Formula; Symmetry; Case; Theory; Remark; Result
silicon; Fd-3m; Ca_i at the core of the undissociated 60° dislocation, Burgers vector 1/2⟨110⟩, line along ⟨110⟩, glide plane (111), core structure: glide set, with a 5/7 ring and its core atoms paired along the line, one defect per 15.4 Å of line; HSE06 on r2SCAN geometries; the same calculation in r2SCAN missed its lab check; "defect–dislocation interaction energy, attraction counted as positive, Fermi energy 0.23 eV above the valence band edge 2.83 eV; defect–dislocation interaction energy, attraction counted as positive, Fermi energy 0.73 eV above the valence band edge 2.83 eV"
SiC; F-43m; interstitial Na at the perfect screw dislocation, Burgers vector 1/2⟨110⟩, line along ⟨110⟩, core structure: glide set, reconstructed with a double period, one defect per 12.3 Å of line; HSE06 on r2SCAN geometries; the same calculation in r2SCAN missed its lab check in Si; Eb to the dislocation (q = +1, Eb > 0 attractive) 3.22 eV
GaAs; F-43m; interstitial O at the Ga core of the 30° Shockley partial, Burgers vector 1/6⟨112⟩, line along ⟨110⟩, glide plane (111), core structure: glide set, with its core atoms paired along the line, one defect per 16.0 Å of line; dielectric-dependent r2SCAN hybrid on r2SCAN geometries; the same calculation in r2SCAN missed its lab check in Si; Eb to the dislocation (q = 0, Eb > 0 attractive) 1.47 eV